DFT results

Within r2SCAN+rVV10, ZrCp(NMe2)3 adsorbed on fluorinated monoclinic HfO2(001), with 7.6 bridging F per nm² (not dissociated, surface concentration 0.95E14 cm-2) (remark: one of several forms of this termination; the surface is metastable, as it has a lower form) is found to have a shortest bond length between an Zr atom of the adsorbate and an F atom of the surface of 2.42 Å, a shortest bond length between an N atom of the adsorbate and an Hf atom of the surface of 2.23 Å, a shortest bond length between an Zr atom of the adsorbate and an O atom of the surface of 2.28 Å, a largest change in Zr-N bond length on adsorption of 0.368 Å, a largest change in Zr-C bond length on adsorption of 0.061 Å and a largest change in C-N bond length on adsorption of 0.046 Å.